Calculated properties

hafnium carbodiimide (Pbcn, #60), start: HSE06 / G₀W₀@HSE06 with spin-orbit coupling / calculated E_gap 5.0 eV
MgGaAlS4 (Pnma) / HSE06 / calculated E_gap 3.9 eV
Pt2InSe3 (P-3m1, #164) / HSE06 / calculated E_gap 0.0 eV
AgBi2Se3Cl (C2/m) / HSE06 / calculated E_gap 0.9 eV